With r2SCAN, we obtain for La2Ru2Cu (C2/c) a 3d orbital population per Cu atom (occupied states) of 9.7 and an occupied Cu 3d band center relative to the Fermi level of -2.90 eV.
With r2SCAN+rVV10, we obtain for monoclinic rubidium strontium titanium arsenide Rb4Sr2TiAs4 (Cc) a 4p orbital population per As atom (occupied states) of 4.6 and a VBM-referenced center of mass of the occupied As 4p partial DOS of -1.07 eV.
With r2SCAN, we obtain for cubic Cr-Ir-Be compound CrIrBe4 (F-43m) a 3d orbital population per Cr atom (occupied states) of 4.9, an occupied Cr 3d band center relative to the Fermi level of -2.40 eV, a 5d orbital population per Ir atom (occupied states) of 7.8 and an occupied Ir 5d band center relative to the Fermi level of -3.76 eV.
Calculations on trigonal ordered Hf0.75Ti0.25Sb0.5P0.5 (P3m1) with r2SCAN yield a 5p orbital population per Sb atom (occupied states) of 3.6, an occupied Sb 5p band center relative to the Fermi level of -3.12 eV, a 3p orbital population per P atom (occupied states) of 3.8 and an occupied P 3p band center relative to the Fermi level of -4.39 eV.
Calculations on tetragonal Cd3GeO5 (P4/nmm) with r2SCAN yield a 2p orbital population per O atom (occupied states) of 5.2 and a VBM-referenced center of mass of the occupied O 2p partial DOS of -2.52 eV.
With r2SCAN, we obtain for monoclinic Mg-Cu-Au compound Mg2Cu4Au3 (C2/m) a 3d orbital population per Cu atom (occupied states) of 9.8, an occupied Cu 3d band center relative to the Fermi level of -2.76 eV, a 5d orbital population per Au atom (occupied states) of 9.8 and an occupied Au 5d band center relative to the Fermi level of -5.14 eV.
With r2SCAN, we obtain for tetragonal Sc-Pd-In compound ScPd2In4 (P4/mmm) a 5p orbital population per In atom (occupied states) of 2.1 and an occupied In 5p band center relative to the Fermi level of -3.20 eV.
Calculations on monoclinic potassium silver aluminum fluoride KAgAlF6 (C2) with r2SCAN yield a 3p orbital population per K atom (occupied states) of 6.0, a VBM-referenced center of mass of the occupied K 3p partial DOS of -10.40 eV, a 4d orbital population per Ag atom (occupied states) of 9.3, a VBM-referenced center of mass of the occupied Ag 4d partial DOS of -2.40 eV, a 3p orbital population per Al atom (occupied states) of 0.5 and a VBM-referenced center of mass of the occupied Al 3p partial DOS of -4.26 eV.
With r2SCAN, we obtain for tetragonal niobium gallium antimonide Nb4GaSb2 (I4/mcm) a 5s orbital population per Sb atom (occupied states) of 1.5, an occupied Sb 5s band center relative to the Fermi level of -10.12 eV, a 5p orbital population per Sb atom (occupied states) of 3.4 and an occupied Sb 5p band center relative to the Fermi level of -3.48 eV.
Calculations on monoclinic C7H19Cl2IrOP2 (Pc) with r2SCAN+rVV10 yield a 3p orbital population per P atom (occupied states) of 2.4, a VBM-referenced center of mass of the occupied P 3p partial DOS of -3.46 eV, a 2p orbital population per O atom (occupied states) of 4.4, a VBM-referenced center of mass of the occupied O 2p partial DOS of -5.73 eV, a 3p orbital population per Cl atom (occupied states) of 5.6 and a VBM-referenced center of mass of the occupied Cl 3p partial DOS of -1.25 eV.
Calculations on monoclinic Hf2TiNi3PdAs4 (Pm) with r2SCAN yield a 4d orbital population per Pd atom (occupied states) of 9.1, an occupied Pd 4d band center relative to the Fermi level of -4.27 eV, a 4s orbital population per As atom (occupied states) of 1.6, an occupied As 4s band center relative to the Fermi level of -12.25 eV, a 4p orbital population per As atom (occupied states) of 3.8 and an occupied As 4p band center relative to the Fermi level of -4.46 eV.
With r2SCAN+rVV10, we obtain for C10H16Cl4N6Pd (P-1) a 4d orbital population per Pd atom (occupied states) of 8.8, a VBM-referenced center of mass of the occupied Pd 4d partial DOS of -1.97 eV, a 2p orbital population per C atom (occupied states) of 2.5, a VBM-referenced center of mass of the occupied C 2p partial DOS of -5.39 eV, a 2p orbital population per N atom (occupied states) of 3.6 and a VBM-referenced center of mass of the occupied N 2p partial DOS of -6.01 eV.
With r2SCAN, we obtain for SrPd3Zn2 (P6/mmm) a 4d orbital population per Pd atom (occupied states) of 9.6, an occupied Pd 4d band center relative to the Fermi level of -2.92 eV, a 3d orbital population per Zn atom (occupied states) of 10 and an occupied Zn 3d band center relative to the Fermi level of -7.33 eV.
Calculations on tetragonal K2(O2)Cl (I4/mmm) with r2SCAN yield a 3p orbital population per K atom (occupied states) of 6.0, a VBM-referenced center of mass of the occupied K 3p partial DOS of -13.57 eV, a 3p orbital population per Cl atom (occupied states) of 5.8, a VBM-referenced center of mass of the occupied Cl 3p partial DOS of -3.01 eV, a 2p orbital population per O atom (occupied states) of 4.2 and a VBM-referenced center of mass of the occupied O 2p partial DOS of -4.29 eV.
Calculations on CaSn5 (Immm) with r2SCAN yield a 5s orbital population per Sn atom (occupied states) of 1.6, an occupied Sn 5s band center relative to the Fermi level of -6.90 eV, a 5p orbital population per Sn atom (occupied states) of 2.6 and an occupied Sn 5p band center relative to the Fermi level of -2.95 eV.
With r2SCAN+rVV10, we obtain for triclinic (NO)(IF5)(NO3) (P-1) a 2p orbital population per F atom (occupied states) of 5.4 and a VBM-referenced center of mass of the occupied F 2p partial DOS of -3.74 eV.
Calculations on TiMoF6 (C2/m) with r2SCAN+U yield a 3d orbital population per Ti atom (occupied states) of 1.9, a VBM-referenced center of mass of the occupied Ti 3d partial DOS of -3.64 eV, a 4d orbital population per Mo atom (occupied states) of 3.8, a VBM-referenced center of mass of the occupied Mo 4d partial DOS of -3.86 eV, a 2p orbital population per F atom (occupied states) of 5.6 and a VBM-referenced center of mass of the occupied F 2p partial DOS of -5.96 eV.
With r2SCAN, we obtain for tetragonal yttrium palladium platinum silicide Y2PdPt4Si3 (P-4m2) a 3p orbital population per Si atom (occupied states) of 2.9 and an occupied Si 3p band center relative to the Fermi level of -4.28 eV.
Calculations on tetragonal Eu2Be2GeO7 (P-421m) with r2SCAN yield a 4p orbital population per Ge atom (occupied states) of 1.0, a VBM-referenced center of mass of the occupied Ge 4p partial DOS of -4.49 eV, a 2p orbital population per O atom (occupied states) of 4.9 and a VBM-referenced center of mass of the occupied O 2p partial DOS of -2.34 eV.
With r2SCAN, we obtain for Y5Mg24 (I-43m) a 4d orbital population per Y atom (occupied states) of 2.7 and an occupied Y 4d band center relative to the Fermi level of -1.22 eV.
With r2SCAN+rVV10, we obtain for Nb2Se3 (P21/m) a 4d orbital population per Nb atom (occupied states) of 4.2, an occupied Nb 4d band center relative to the Fermi level of -2.75 eV, a 4p orbital population per Se atom (occupied states) of 4.3 and an occupied Se 4p band center relative to the Fermi level of -3.60 eV.
Calculations on tetragonal Ti-Mn-Ga compound TiMnGa5 (P4/mmm) with r2SCAN yield a 3d orbital population per Ti atom (occupied states) of 3.1, an occupied Ti 3d band center relative to the Fermi level of -2.19 eV, a 3d orbital population per Mn atom (occupied states) of 5.9, an occupied Mn 3d band center relative to the Fermi level of -2.71 eV, a 4s orbital population per Ga atom (occupied states) of 1.1 and an occupied Ga 4s band center relative to the Fermi level of -7.06 eV.
With r2SCAN+rVV10, we obtain for tetragonal ordered Mg0.5Hg0.5Se (P-4m2) a 5d orbital population per Hg atom (occupied states) of 10, a VBM-referenced center of mass of the occupied Hg 5d partial DOS of -6.15 eV, a 4p orbital population per Se atom (occupied states) of 5.2 and a VBM-referenced center of mass of the occupied Se 4p partial DOS of -1.97 eV.
With r2SCAN+rVV10, we obtain for orthorhombic thallium lanthanum copper selenide TlLa2CuSe4 (Cmcm) a 6s orbital population per Tl atom (occupied states) of 1.9, a VBM-referenced center of mass of the occupied Tl 6s partial DOS of -4.60 eV, a 6p orbital population per Tl atom (occupied states) of 0.9, a 5d orbital population per La atom (occupied states) of 1.8, a 4f orbital population per La atom (occupied states) of 0.2 and a VBM-referenced center of mass of the occupied La 4f partial DOS of -1.56 eV.
With r2SCAN, we obtain for tetragonal Ba-Pd-Zn compound BaPd2Zn2 (I4/mmm) a 5p orbital population per Ba atom (occupied states) of 6.0, an occupied Ba 5p band center relative to the Fermi level of -13.70 eV, a 4d orbital population per Pd atom (occupied states) of 9.6, an occupied Pd 4d band center relative to the Fermi level of -2.98 eV, a 3d orbital population per Zn atom (occupied states) of 10 and an occupied Zn 3d band center relative to the Fermi level of -7.35 eV.
Calculations on monoclinic chromium(II) iodide (CrI2) (C2/m) with r2SCAN+U+rVV10 yield a 3d orbital population per Cr atom (occupied states) of 4.7, a VBM-referenced center of mass of the occupied Cr 3d partial DOS of -1.86 eV, a 5p orbital population per I atom (occupied states) of 5.4 and a VBM-referenced center of mass of the occupied I 5p partial DOS of -2.71 eV.
With r2SCAN, we obtain for orthorhombic Cu-Zn compound CuZn2 (Pnma) a 3d orbital population per Cu atom (occupied states) of 9.8, an occupied Cu 3d band center relative to the Fermi level of -3.41 eV, a 3d orbital population per Zn atom (occupied states) of 10 and an occupied Zn 3d band center relative to the Fermi level of -7.86 eV.
With r2SCAN, we obtain for rhombohedral V-Mo compound V2Mo3 (R-3m) a 3d orbital population per V atom (occupied states) of 3.8, an occupied V 3d band center relative to the Fermi level of -1.73 eV, a 4d orbital population per Mo atom (occupied states) of 5.3 and an occupied Mo 4d band center relative to the Fermi level of -2.43 eV.
With r2SCAN, we obtain for Rb2U3TcO12 (R-3m) a 4p orbital population per Rb atom (occupied states) of 6.0, a VBM-referenced center of mass of the occupied Rb 4p partial DOS of -10.74 eV, a 6d orbital population per U atom (occupied states) of 1.7, a VBM-referenced center of mass of the occupied U 6d partial DOS of -4.38 eV, a 5f orbital population per U atom (occupied states) of 2.4 and a VBM-referenced center of mass of the occupied U 5f partial DOS of -3.06 eV.
With r2SCAN+rVV10, we obtain for tetragonal Cs2K5O2Br3 (I4/mmm) a 4p orbital population per Br atom (occupied states) of 5.7 and a VBM-referenced center of mass of the occupied Br 4p partial DOS of -3.83 eV.
Calculations on hexagonal Zr-Mn-Sn compound Zr2Mn3Sn (P63/mmc) with r2SCAN yield a 4d orbital population per Zr atom (occupied states) of 3.2, an occupied Zr 4d band center relative to the Fermi level of -1.64 eV, a 3d orbital population per Mn atom (occupied states) of 5.6, an occupied Mn 3d band center relative to the Fermi level of -2.63 eV, a 5s orbital population per Sn atom (occupied states) of 1.4 and an occupied Sn 5s band center relative to the Fermi level of -8.42 eV.
With r2SCAN, we obtain for orthorhombic lutetium nickel boride LuNiB4 (Pbam) a 2p orbital population per B atom (occupied states) of 2.5 and an occupied B 2p band center relative to the Fermi level of -4.94 eV.